[GFN1-xTB (tight binding)] ordered Hf0.25Ti0.75Se2 (C2/m, no. 12) (remark: doubtful: it relaxed to a cell whose proportions differ from the given one's by over 8%): Debye temperature (elastic) = 304.9 K